PBEsol+DMFT run on Pb2Fe2OS2F2 (space group I4/mmm, #139), -3% biaxial strain in the (001) plane, other dimensions held finished: largest lasting moment of a d shell in the paramagnet = 3.734 μB, largest instantaneous moment of a d shell = 3.774 μB